First-principles data

[r2SCAN+rVV10] Ca₂Si₂Br (R3̄m): formation energy per atom = -1.0 eV per atom